We ran r2SCAN on Ti6PtPb in F4_132, No. 210 and found that its formation energy is -0.45 eV per atom. We ran r2SCAN on LiTiPtIn in F-43m, No. 216 (temperature: 600, carriers: holes, doping: 19) and found that its AMSET p-type PF_best/PF_worst at 600 K and the optimal doping for the best axis is 1.0, its peak p-type ZT at 600 K with an assumed lattice thermal conductivity is 2.49, its valence-band deformation potential is 0.8 eV, its electronic contribution to the dielectric constant as entered in AMSET is 19.9, its DC dielectric constant specified in the AMSET settings is 29.5 and its effective polar-optical-phonon (POP) energy is 26 meV. When Zn2Be11S12 in C2/c is calculated with r2SCAN, the cell volume per atom is 15.1 Å^3/atom. We ran r2SCAN+rVV10 on Sb3AsO6 in P-1, No. 2 and found that its magnetic moment per atom is 0.00 μ_B/atom. We ran r2SCAN on Lu5Co3 in P4/ncc, No. 130 and found that its G-modulus is 22 GPa and its Young's modulus E is 59 GPa. We ran a photodiode's simulation (drift-diffusion, with HSE06's gap and AMSET on r2SCAN's bands) on La2W2O9 in P-1 and found that its photodiode f_3dB is 0.44 GHz, its bandwidth × quantum efficiency is 0.44 GHz, its J_sat is 120.1 A/cm² and its QE (λ = 213 nm) is 100 %. When the CdZnAsP (100) surface in P2_12_12_1, No. 19 is calculated with r2SCAN, the ionisation energy is 5.17 eV. When MgInAlS4 in I-4, No. 82 is calculated with r2SCAN, the ΔE vs. competing phases is 30 meV atom⁻¹. We ran r2SCAN+rVV10 on MgCd7Te8 in F-43m, No. 216 and found that its lowest zone-centre optical mode frequency is 27 1/cm and its phonon ω_max is 256 1/cm. When Cs8Ga27Sb19 in R3, No. 146 is calculated with r2SCAN+rVV10, the formation energy is -0.37 eV per atom. When Mn2HF3 in C222, No. 21 is calculated with r2SCAN+U, the maximum magnetic moment on an individual atom is 4.21 Bohr magnetons, the magnetization is 0.00 T and the FM stabilisation energy against the most favourable competing order is -22 meV per magnetic atom. We ran r2SCAN on RaPo in Fm-3m (temperature: 300) and found that its largest eigenvalue of κ_lat (r2SCAN, phonon BTE, T = 300 K) is 5.05 W/m-K, its lattice contribution to the thermal conductivity at room temperature (directional average, single isotope per element, r2SCAN + BTE) is 5.05 W/m-K, its four-phonon contribution to the total scattering rate of heat-carrying phonons at room temperature (BTE, r2SCAN) is 23.5 %, its κ-weighted median phonon MFP (r2SCAN, BTE, 300 K) is 33.7 nm, its κph,a (300 K, r2SCAN BTE) is 5.05 W/m-K and its phonon thermal conductivity along b at room temperature from r²SCAN Boltzmann transport calculations is 5.05 W/m-K.